Calculations on La₂Fe₃Co (space group R3̄m) with r2SCAN yield an electron occupation of the 3d subshell per iron atom of 6.7 and an E_F-referenced center of mass of the occupied Fe 3d partial DOS of -2.63 eV.

Calculations on Ce(SH)2Cl (space group P21/m) with r2SCAN yield a V/N of 19.2 Å³/atom.